Computed values

Within PBEsol ΔSCF on r2SCAN geometries, an added F atom (bonded to 1 Ti at 1.92 Å and 1 Hf at 2.61 Å with an angle of 129°; 1.9 Å into the amorphous HfO2 from the electrode's outer plane) at F on O's site (1.9 Å into the amorphous HfO2 from the electrode's outer plane) in a stack of amorphous HfO2 between TiN(001) electrodes with 5.2 more O per nm² (remark: atoms' shifts narrowly missed their lab check; one small model of the interface; the stack has a lower, rebuilt form; the oxide's binding energies are probably too high) is found to have a F 1s CEBE (zero at E_F, scale calibrated to one measured line) of 683.96 eV.